Compound; Symmetry; System; Theory; Formation energy [eV/atom]
ScIn2N3; Pc; -; r2SCAN; -0.7
GaLaS₅Sr₂; I4/mcm; -; r2SCAN; -2.0
W5Si2; Cmmm; -; r2SCAN; 0.1
BaN₄WZr; P2₁; -; r2SCAN; -1.2
Y2IrSe5; R-3m; -; r2SCAN+rVV10; -1.3
NbRh₂Sn; I4/mmm; -; r2SCAN; -0.5
CsNaO₈Rb₂Ru₂; P3̄m1; -; r2SCAN; -1.5
GaMo₃N₅; P1; -; r2SCAN; -0.5
Ba3MoS6; Cmc21; -; r2SCAN; -1.6
BaGa₂GeTe₅; I4̄; -; r2SCAN; -0.6
Cs2LiCu3F12; R-3m; -; r2SCAN+U; -2.2
ZnPd2SiO5; P2221; -; r2SCAN; -1.6
Ge₂N₂O; Pnma; -; r2SCAN; -0.1
Mn₂Te₅Y₂; P4̄m2; -; r2SCAN+rVV10; -1.2
YHfSnN3; P3m1; -; r2SCAN+rVV10; -1.3
N₂TaTi₂; P1̄; -; r2SCAN; -1.6
CoGeMg; Pnma; -; r2SCAN; -0.2
CuFeO₆Sc₂; P2/m; -; r2SCAN+U; -2.5
Zr3PbC2; P63/mmc; no spin; r2SCAN; -0.9
BeAl2GeN4; Pc; -; r2SCAN; -1.2
Cu5BO3Se; P1; -; r2SCAN+rVV10; -0.8
N₅PrWZn₃; P2₁; -; r2SCAN; -0.6
Fe₂PdS₄; I4/m; -; r2SCAN+rVV10; -0.4
Pr₂Pt₃Rh; R3̄m; -; r2SCAN; -1.0